Within DFT-PBEsol, a (110)-oriented film of CaAu$_2$Cd intermetallic (around 7 angstroms thick, outermost calcium swapped out for indium) is found to have a mean nearest-neighbor separation of 2.901 angstrom, an out-of-plane distance between the outermost atoms of 5.066 angstrom and a substituent–host nearest-neighbor distance in the film of 2.954 angstrom. Within DFT-PBEsol, the (110) face of chalcopyrite MgSiN$_2$ (11.4-Å-thick slab) is found to have a mean nearest-neighbor separation of 1.805 angstrom, a vertical distance between the film's topmost and bottommost nuclei of 10.16 angstrom and a shortest interatomic contact of 1.642 angstrom. The (11$\bar{2}$0) face of NiAs-type CrTe (6.2-Å-thick slab) was studied in DFT-PBE, where its mean nearest-neighbor separation equals 2.748 angstrom, its vertical distance between the film's topmost and bottommost nuclei equals 4.215 angstrom and its shortest interatomic contact equals 2.741 angstrom. The (001) face of chromium titanium sulfide Cr$_2$TiS$_4$ [C2/m] (15.8-Å-thick slab) was studied in DFT-PBEsol, where its mean nearest-neighbor separation equals 2.326 angstrom, its vertical distance between the film's topmost and bottommost nuclei equals 13.30 angstrom and its shortest interatomic contact equals 2.172 angstrom. Within DFT-PBEsol, the (110) surface of β-Y2Si2O7 [C2/m] (5.4 Å film) is found to have a mean nearest-neighbor separation of 1.740 angstrom, a vertical distance between the film's topmost and bottommost nuclei of 4.161 angstrom and a shortest interatomic contact of 1.631 angstrom. Within DFT-PBE, the (100) face of MoGeSi [Pmn2$_1$] (5.1-Å-thick slab) is found to have a mean nearest-neighbor separation of 2.523 angstrom, a vertical distance between the film's topmost and bottommost nuclei of 3.771 angstrom and a shortest interatomic contact of 2.472 angstrom. An atomically thin sheet of Sb$_2$Te$_3$ [R$\bar{3}$m] (1 monolayer) was studied in PBE+D3(BJ), where its mean nearest-neighbor separation equals 3.022 angstrom, its out-of-plane distance between the outermost atoms equals 7.412 angstrom and its a-axis lattice constant equals 4.234 angstrom. The (100) face of hafnium oxide HfO$_2$ [Pca2$_1$] (5.2-Å-thick slab) was studied in DFT-PBEsol, where its mean nearest-neighbor separation equals 1.986 angstrom, its vertical distance between the film's topmost and bottommost nuclei equals 4.475 angstrom and its shortest interatomic contact equals 1.980 angstrom. Within DFT-PBE, the (11-20) surface of TaWN2 [P-6m2] (5.8 Å film) is found to have a mean nearest-neighbor separation of 2.099 angstrom, a vertical distance between the film's topmost and bottommost nuclei of 4.227 angstrom and a shortest interatomic contact of 2.044 angstrom. Within DFT-PBE, a (110) film of NaYAgIn (about 8 Å thick, with Zn for the outermost In) is found to have a mean nearest-neighbor separation of 3.061 angstrom, an out-of-plane distance between the outermost atoms of 5.476 angstrom and a substituent–host nearest-neighbor distance in the film of 2.917 angstrom. Within PBE+D3(BJ), an atomically thin sheet of lanthanum iodide LaI$_2$ [I4/mmm] (1 monolayer) is found to have a mean nearest-neighbor separation of 3.352 angstrom, an out-of-plane distance between the outermost atoms of 3.801 angstrom and an a-axis lattice constant of 3.906 angstrom. The (110) face of delta′-Ti$_2$N (10.2-Å-thick slab) was studied in DFT-PBEsol, where its mean nearest-neighbor separation equals 1.997 angstrom, its vertical distance between the film's topmost and bottommost nuclei equals 8.601 angstrom and its shortest interatomic contact equals 1.915 angstrom. Within DFT-PBE, the (11$\bar{2}$0) face of molybdenum carbide Mo$_2$C [P$\bar{3}$m1] (4.6-Å-thick slab) is found to have a mean nearest-neighbor separation of 2.060 angstrom, a vertical distance between the film's topmost and bottommost nuclei of 3.242 angstrom and a shortest interatomic contact of 2.028 angstrom. Within DFT-PBE, a sheet of Ge4H (with Br for the outermost H) is found to have a mean nearest-neighbor separation of 2.427 angstrom, an out-of-plane distance between the outermost atoms of 15.46 angstrom and a substituent–host nearest-neighbor distance in the film of 2.334 angstrom. Within DFT (r2SCAN), the (111) face of vacancy-ordered double perovskite Cs$_2$SnBr$_6$ [Fm$\bar{3}$m] (12.5-Å-thick slab) is found to have a mean nearest-neighbor separation of 2.893 angstrom, a vertical distance between the film's topmost and bottommost nuclei of 9.385 angstrom and a shortest interatomic contact of 2.621 angstrom. Within DFT-PBEsol, the (11$\bar{2}$0) face of gallium aluminum phosphide GaAl$_2$P$_3$ [P3m1] (7.7-Å-thick slab) is found to have a mean nearest-neighbor separation of 2.333 angstrom, a vertical distance between the film's topmost and bottommost nuclei of 6.223 angstrom and a shortest interatomic contact of 2.319 angstrom. Within DFT-PBEsol, the (110) face of fcc Cu (3.8-Å-thick slab) is found to have a mean nearest-neighbor separation of 2.435 angstrom, a vertical distance between the film's topmost and bottommost nuclei of 2.403 angstrom and a shortest interatomic contact of 2.403 angstrom. Within DFT (r2SCAN), the (110) face of zinc blende GaN [F$\bar{4}$3m] (6.4-Å-thick slab) is found to have a mean nearest-neighbor separation of 1.882 angstrom, a vertical distance between the film's topmost and bottommost nuclei of 4.814 angstrom and a shortest interatomic contact of 1.842 angstrom. Within DFT-PBEsol, the (100) face of ruthenium cobalt silicide RuCoSi$_2$ [P2$_1$] (4.6-Å-thick slab) is found to have a mean nearest-neighbor separation of 2.310 angstrom, a vertical distance between the film's topmost and bottommost nuclei of 3.334 angstrom and a shortest interatomic contact of 2.300 angstrom. A sheet of In2Ga2Se3Te [Pm] (2 layers) was studied in PBE+D3(BJ), where its mean nearest-neighbor separation equals 2.547 angstrom, its out-of-plane distance between the outermost atoms equals 13.65 angstrom and its average spacing between adjacent layers equals 8.311 angstrom. Within DFT-PBEsol, the (010) face of Ni$_2$SiGe [Pmc2$_1$] (5.7-Å-thick slab) is found to have a mean nearest-neighbor separation of 2.261 angstrom, a vertical distance between the film's topmost and bottommost nuclei of 4.222 angstrom and a shortest interatomic contact of 2.217 angstrom. The (100) face of Al$_3$As$_2$Bi [I$\bar{4}$m2] (6.2-Å-thick slab) was studied in DFT-PBEsol, where its mean nearest-neighbor separation equals 2.504 angstrom, its vertical distance between the film's topmost and bottommost nuclei equals 5.086 angstrom and its shortest interatomic contact equals 2.448 angstrom. The (100) face of titanium platinum silicide TiPtSi$_2$ [Pmn2$_1$] (3.6-Å-thick slab) was studied in DFT-PBE, where its mean nearest-neighbor separation equals 2.404 angstrom, its vertical distance between the film's topmost and bottommost nuclei equals 1.904 angstrom and its shortest interatomic contact equals 2.362 angstrom. Within DFT-PBE, the (100) face of HgCd$_2$SeTe$_2$ [I$\bar{4}$m2] (4.6-Å-thick slab) is found to have a mean nearest-neighbor separation of 2.708 angstrom, a vertical distance between the film's topmost and bottommost nuclei of 3.172 angstrom and a shortest interatomic contact of 2.597 angstrom. Within DFT-PBEsol, the (10$\bar{1}$0) face of hexagonal Laves phase NbFe$_2$ (4.1-Å-thick slab) is found to have a mean nearest-neighbor separation of 2.436 angstrom, a vertical distance between the film's topmost and bottommost nuclei of 2.707 angstrom and a shortest interatomic contact of 2.331 angstrom. The (110) face of Pb$_2$TeSe [Pmc2$_1$] (16.1-Å-thick slab) was studied in DFT-PBEsol, where its mean nearest-neighbor separation equals 2.977 angstrom, its vertical distance between the film's topmost and bottommost nuclei equals 12.87 angstrom and its shortest interatomic contact equals 2.881 angstrom. Within DFT-PBEsol, the (111) face of LaIn$_3$ intermetallic [Pm$\bar{3}$m] (10.9-Å-thick slab) is found to have a mean nearest-neighbor separation of 3.223 angstrom, a vertical distance between the film's topmost and bottommost nuclei of 8.164 angstrom and a shortest interatomic contact of 3.131 angstrom. The (11$\bar{2}$0) face of hafnium molybdenum nitride HfMoN$_2$ [P$\bar{6}$m2] (8.9-Å-thick slab) was studied in DFT-PBEsol, where its mean nearest-neighbor separation equals 2.095 angstrom, its vertical distance between the film's topmost and bottommost nuclei equals 7.535 angstrom and its shortest interatomic contact equals 2.024 angstrom. The (110) face of hafnium tin sulfide HfSnS$_4$ [Imma] (7.7-Å-thick slab) was studied in DFT-PBEsol, where its mean nearest-neighbor separation equals 2.439 angstrom, its vertical distance between the film's topmost and bottommost nuclei equals 5.893 angstrom and its shortest interatomic contact equals 2.399 angstrom. Within DFT-PBEsol, the (010) face of scandium indium nitride ScInN$_2$ [C2/m] (6.5-Å-thick slab) is found to have a mean nearest-neighbor separation of 2.117 angstrom, a vertical distance between the film's topmost and bottommost nuclei of 4.947 angstrom and a shortest interatomic contact of 2.025 angstrom. Within DFT (LDA), the (11$\bar{2}$0) face of α-NaFeO2-type SrHfN$_2$ (4.9-Å-thick slab) is found to have a mean nearest-neighbor separation of 2.232 angstrom, a vertical distance between the film's topmost and bottommost nuclei of 3.776 angstrom and a shortest interatomic contact of 2.071 angstrom. The (11$\bar{2}$0) face of GeSiCSn [R3m] (7.5-Å-thick slab) was studied in DFT-PBEsol, where its mean nearest-neighbor separation equals 2.052 angstrom, its vertical distance between the film's topmost and bottommost nuclei equals 6.772 angstrom and its shortest interatomic contact equals 1.793 angstrom.